{"formula": "monoclinic WO3", "sg": "No. 14", "case": "Sb_W center", "xc": "r²SCAN with HSE06 band edges", "acceptor level (0/−) above E_v [eV]": 0.97, "acceptor level (0/−) below E_c [eV]": 2.12}
{"formula": "tetragonal In4GeSb2Te", "sg": "No. 121", "case": "(001)-oriented surface, outermost layer a half-occupied layer of Sb, subsurface 2 In, from the bulk band edges", "xc": "HSE", "electron affinity χ [eV]": 4.55}
{"formula": "cubic ordered In0.25Al0.75As", "sg": "No. 215", "case": "Mg_Al center, growth conditions most conducive to defect formation", "xc": "r²SCAN with HSE06 band edges", "formation energy ΔE_f with the Fermi level at the center of the bandgap [eV]": 0.16}
{"formula": "Sr5V3O12F", "sg": "P63/m", "xc": "r²SCAN", "volume [Å^3/atom]": 15.3}